Simulation summary

As in place of one Si atom in the top plane of the Si-terminated tetragonal MoSi2(112) surface
functional: r2SCAN+rVV10 on rescaled rev-vdW-DF2 geometries
remark: the same calculation in rev-vdW-DF2 missed its lab check on pure metals
E_subst for As replacing Si, with μ(As) = E(AsH3, gas) − (3/2)E(H2, gas) and μ(Si) = E(solid Si) per atom: -1.22 eV
segregation energy relative to the equivalent site 4.4 Å below the surface (negative if this site is favored): -1.26 eV